First-principles data

With r2SCAN, we obtain for a (110) film of SiS2 (about 10 Å thick) an ionization energy of 7.04 eV.
In experiments on KCl (Fm-3m), the ionisation energy is 8.72 eV (photoelectric threshold). Calculations on the (110) surface plane of muriate of potash (KCl) (6.6-Å-thick slab) with r2SCAN yield an ionization energy of 5.92 eV.
Measurements on SiC (phase not stated) find an ionisation energy of 6.46 eV (p-type; sum of electron affinity and band gap). With AM05, we obtain for the (100) surface plane of carborundum (SiC) (Ama2, #40) (8.6-Å-thick slab) an ionization energy of 4.92 eV.
Calculations on a sheet of BiSbSe2Te (R-3m, #166) (3L) with TPSS yield an ionization energy of 5.25 eV.
With rSCAN, we obtain for the (010) surface plane of ordered AlP0.75As0.25 (Cm, #8) (5.9-Å-thick slab) an ionization energy of 5.78 eV.
In the lab, the (110) surface of GaP (F-43m) shows an ionisation energy of 5.98 eV (single crystal, (110) face, 1x1 surface). With PBE, we obtain for the (110) surface plane of gallium monophosphide (GaP) (3.9-Å-thick slab) an ionization energy of 5.59 eV.
With PBEsol, we obtain for the (001) surface plane of scheelite-type lutetium vanadate (I4_1/a, #88) (8.2-Å-thick slab) an ionization energy of 7.41 eV.
In experiments on Cs2SnI6 (Fm-3m), the ionisation energy is 5.92 eV (approximate value, X-ray photoelectron spectroscopy). Calculations on the (111) surface plane of dicesium tin hexaiodide (Cs2SnI6) (Fm-3m, #225) (20.9-Å-thick slab) with PBE yield an ionization energy of 5.71 eV.
Calculations on a sheet of InSb3Se3S3 with HSEsol (remark: doubtful) yield an ionization energy of 5.61 eV.
Calculations on a sheet of Hf2SnS6 with WC yield an ionization energy of 6.60 eV.
With PBEsol+D3, we obtain for the (11-20) surface plane of cadmium zinc oxide (CdZn2O3) (P3m1, #156) (5.1-Å-thick slab) an ionization energy of 5.74 eV.
Experimentally, the (110) surface of GaSb (F-43m) has an ionisation energy of 4.76 eV (single crystal, (110) face, photoelectric threshold). With HSE06, we obtain for the (110) surface plane of gallium(III) antimonide (GaSb) (4.4-Å-thick slab) an ionization energy of 5.26 eV.
Calculations on a sheet of Bi2Te2Se (R-3m, #166) (2L) with PBE+D3(BJ) yield an ionization energy of 5.05 eV.
With PBEsol, we obtain for Zr at the Sn position (ZrSn) (next to 5 S and 1 Se) in a sheet of ordered SnS1.5Se0.5 (1-in-12 replacement) an ionization energy of 6.18 eV.
With PBE, we obtain for the (0001) surface plane of GST-124 (GeSb2Te4) (R-3m, #166) (12.9-Å-thick slab) an ionization energy of 4.20 eV.
With PBE+U, we obtain for the (0001) surface plane of indium copper oxide (InCu3O2) (R-3m, #166) (6.5-Å-thick slab) an ionization energy of 4.90 eV.
With HSE06@PBE, we obtain for a (0001) film of gallium aluminum oxide (GaAlO3) (t ≈ 9 Å, outermost Ga atoms replaced with Bi) an ionization energy of 5.67 eV.
With PBEsol, we obtain for the (001) surface of ZrGeO4 (I41/a) (10.5 Å film) an ionization energy of 7.53 eV.
With PBE, we obtain for the (100) surface plane of rutile hafnium(IV) oxide (12.0-Å-thick slab) an ionization energy of 7.59 eV.
Calculations on the (110) surface plane of lead tin selenide (Pb4SnSe5) (I4/mmm, #139) (6.1-Å-thick slab) with PBEsol yield an ionization energy of 4.16 eV.
Calculations on a sheet of WSSe (P-3m1, #164) (5L) with r2SCAN (remark: doubtful) yield an ionization energy of 4.59 eV.
With r2SCAN, we obtain for a (110) film of LiZnP (about 14 Å thick, with Ag for the outermost Li) an ionization energy of 4.67 eV.
With LDA, we obtain for a neutral O vacancy defect (VO) (site 4 of 4) in a sheet of W4S3O5 (36-atom simulation cell) (remark: doubtful) an ionization energy of 5.41 eV.
With PBE, we obtain for the (11-20) surface of PbSiC2 (P63mc) (6.8 Å film) an ionization energy of 3.69 eV.